Computed values

Within DFT (r2SCAN), a Sb1 Te1 Y2(11-20) slab in R-3m (d_slab = 6.5 Å) is found to have an electron work function of 3.40 eV.